Simulation summary

| compound | symmetry | system | method | remark | result |
|---|---|---|---|---|---|
| SrSnSi3O9 | P-6c2 | Al on Sn's site | r2SCAN with HSE06 band edges | further charges may be stable | (0/-1) level relative to the valence band maximum 1.89 eV; (0/-1) level's depth below the conduction band minimum 3.83 eV |
| anorpiment (arsenic trisulfide) | P-1, no. 2 | fluorine replacing sulfur, Wyckoff position 2i (0.31, 0.78, 0.62) | DD-RSH-CAM | - | (+1/0) level relative to the valence band maximum 1.13 eV; (+1/0) level's depth below the conduction band minimum 1.90 eV; (0/-1) level relative to the valence band maximum 1.81 eV; (0/-1) level's depth below the conduction band minimum 1.23 eV |
| SrLaAgSe2S | Cmcm | Zr on La's site | r2SCAN+rVV10 with HSE06 band edges | further charges may be stable | (+1/0) level relative to the valence band maximum 1.71 eV; (+1/0) level's depth below the conduction band minimum 0.60 eV |
| KGeH3 | P21/m | Ge vacancy | HSE | - | (+2/0) level relative to the valence band maximum 1.27 eV; (+2/0) level's depth below the conduction band minimum 1.84 eV |
| BiScO4 | Cmmm | F on O's site, site 4g at 0.31 0 0 | HSE | - | (+1/0) level relative to the valence band maximum 1.74 eV; (+1/0) level's depth below the conduction band minimum 0.01 eV |
| tetragonal Zr3GeO8 | I-42m, no. 121 | chlorine replacing oxygen, Wyckoff position 8i (0.21, 0.21, 0.41) | r2SCAN with HSE06 band edges | further charges may be stable | (+1/0) level relative to the valence band maximum 4.95 eV; (+1/0) level's depth below the conduction band minimum 0.78 eV |
| monoclinic lithium orthoantimonate (Li3SbO4) | P2/c, no. 13 | tungsten replacing antimony | HSE | - | (+1/0) level relative to the valence band maximum 3.78 eV; (+1/0) level's depth below the conduction band minimum 1.36 eV; (0/-1) level relative to the valence band maximum 4.78 eV; (0/-1) level's depth below the conduction band minimum 0.36 eV |
| 2H-molybdenum disulfide | P6_3/mmc, no. 194 | tungsten replacing molybdenum paired with a hydrogen interstitial defect | HSE | - | (+1/0) level relative to the valence band maximum 0.93 eV; (+1/0) level's depth below the conduction band minimum 0.50 eV; (0/-1) level relative to the valence band maximum 1.20 eV; (0/-1) level's depth below the conduction band minimum 0.24 eV |